Simulation summary

compound; symmetry; case; theory; remark; displacement d_max of the most displaced host atom [Å]
Y8Ge3TeSe4; No. 166; neutral Ge_i center, 32-atom simulation cell; r²SCAN; -; 0.444
SrRaBr4; No. 166; neutral Ra_i center, 24-atom simulation cell; r²SCAN; -; 0.138
Al5Ag; No. 156; neutral Al_i center, 48-atom simulation cell; r²SCAN; doubtful: the cell, or its vacuum, may be too small for this result; 1.843
Sc8PTe3S3; No. 166; neutral N_i center, 30-atom simulation cell; r²SCAN; -; 0.481
argyrodite Li6PO5Cl; -; neutral Cl_i center, 52-atom simulation cell; r²SCAN; -; 0.268
Al3BN2P2; No. 156; neutral O_i center, 32-atom simulation cell; r²SCAN; -; 0.206
Al3NiPtCoZr3; No. 143; neutral Co_i center, 27-atom simulation cell; r²SCAN; -; 0.460
PdRh8; No. 139; neutral B_i center, 27-atom simulation cell; r²SCAN; -; 0.121